Simulation summary

[r2SCAN] Mg1 Pd2 Zr1 (Fm-3m, no. 225), (110) surface, slab thickness = 9.2 Å: surface energy = 1.41 J/m2